DFT results

W3MoB8 (P3m1), -1.6% uniaxial strain along [0001] by DFT-PBE → calculated band gap 0.00 eV
ZrSn2S6 (P-3m1) by DFT-HSE06 → calculated band gap 1.78 eV